1. Ni₃Ca₂Ge (R3̄m): r²SCAN E_form -0.31 eV atom⁻¹
2. Ca₃BN₃ (P4/mmm): r²SCAN E_form -1.27 eV atom⁻¹
3. Cs2LiYBr6 (Fm-3m): r2SCAN+rVV10 E_form -2.10 eV atom⁻¹
4. Na2CdSe2 (P21/c): r2SCAN+rVV10 E_form -1.08 eV atom⁻¹
5. TiCoNaO₄ (P2₁/m): r2SCAN+U E_form -2.27 eV atom⁻¹
6. Rh₆WVB₂ (Fm3̄m): r²SCAN E_form -0.08 eV atom⁻¹
7. Fe₄Br₇F₃ (P1): r2SCAN+U+rVV10 E_form -1.26 eV atom⁻¹
8. AgCdCO₃F (P6̄c2): r²SCAN E_form -1.36 eV atom⁻¹
9. AuRbTe (P6₃/mmc): r2SCAN+rVV10 E_form -0.74 eV atom⁻¹
10. Ni₃B₄ (Immm): r²SCAN E_form -0.06 eV atom⁻¹
11. L12 Ni₃Fe (Pm3̄m): GGA-PBE E_form -0.09 eV atom⁻¹
12. MgAs₂O₆ (P3̄1m): r²SCAN E_form -1.77 eV atom⁻¹
13. Th7Fe3 (P63mc): GGA-PBE E_form -0.12 eV atom⁻¹
14. AuSeCl (P2₁/m): HSE06+D3 E_form -0.17 eV atom⁻¹
15. Ba2CaGaTe4I (Cmc21): r²SCAN E_form -1.59 eV atom⁻¹
16. MnLuAsSe (Pmmn): r²SCAN E_form -1.26 eV atom⁻¹
17. MoCa₂O₄ (C2/m): r²SCAN E_form -2.72 eV atom⁻¹
18. FeLa₅Ge₃ (P6₃/mcm): r²SCAN E_form -0.54 eV atom⁻¹
19. CuNaS₂ (P4/nmm): r²SCAN E_form -0.54 eV atom⁻¹
20. TaTiLuO₆ (P2₁): GGA-PBE E_form -3.12 eV atom⁻¹
21. WGdB₂ (C2/m): r²SCAN E_form -0.32 eV atom⁻¹
22. LaBC5 (I-4m2): r²SCAN E_form 0.85 eV atom⁻¹
23. Ti₄KAs₅ (R3̄m): GGA-PBEsol E_form -0.82 eV atom⁻¹
24. BiTlPo₂ (P6₃/mmc): r2SCAN+rVV10 E_form -0.21 eV atom⁻¹
25. InTeCl (P2₁/c): r2SCAN+rVV10 E_form -0.88 eV atom⁻¹
26. Al₃Zr₃C₅ (P6̄m2): GGA-PBEsol E_form -0.57 eV atom⁻¹
27. MoF4 (Cmmm): r2SCAN+U E_form -2.61 eV atom⁻¹
28. VMnCuO₄ (Imma): r2SCAN+U E_form -1.87 eV atom⁻¹
29. IrCs₂F₆ (P3̄m1): r²SCAN E_form -2.45 eV atom⁻¹
30. FeMgGe (P4/nmm): GGA-PBE E_form -0.19 eV atom⁻¹
31. SrLiSeF (P4/nmm): HSE E_form -2.62 eV atom⁻¹
32. (SBr3)(BBr4) (R3m): r2SCAN+D4 E_form -0.20 eV atom⁻¹